Computed values

Al2LuO6Sc (P21/m) was studied in DFT (r2SCAN), where its net magnetic moment equals 0.00 μB per atom. Within DFT (r2SCAN), a (20-1) slab of As2Si5 (C2/m) is found to have a work function of 4.72 eV. Measurements on CdCu2SiTe4 (I-42m) find a density of 5.86 g/cm³ (stannite, 300 K, X-ray). Within HSE06+D3, stannite CdCu2SiTe4 is found to have a computed least direct gap of 1.48 eV, a density of 6.03 g/cm³ and an energy above competing phases of -12 meV/atom. Within r2SCAN, from the optical spectrum, CaO2Sc (Fd-3m) is found to have a plasma energy of the free electrons of 4.56 eV.